| crystal | space group | case | method | result |
|---|---|---|---|---|
| PtCu2 | C2/m | at 16 GPa | r2SCAN | density of states N(E) averaged over approximately E_F ± 0.2 eV 0.377 states/eV per atom |
| rock salt YSe | Fm-3m | at 1.5 GPa | PBEsol | density of states N(E) averaged over approximately E_F ± 0.2 eV 0.481 states/eV per atom; avg. Fermi velocity v_F 8.650 10⁵ m/s |